oxygen vacancy (V_O) in amorphous InGaZnO$_4$ quenched at 3 K/ps, 168-atom supercell, sample 2, E$_F$ at the CBM, referenced to ½O$_2$; HSE06 (relaxed in HSE06) (remark: a learned potential made the glass; not checked against measurements; corrected for the glass's own relaxation); lowest formation energy plus long-range migration barrier (charge +2): 4.00 eV
H_i in a-In-Ga-O (In:Ga = 1:2), 180-atom supercell, sample 6, E$_F$ at the CBM, referenced to ½H$_2$; HISS (remark: a learned potential made the glass; the activation energy is too high, to judge by measurements); lowest formation energy plus long-range migration barrier (charge +1): 0.83 eV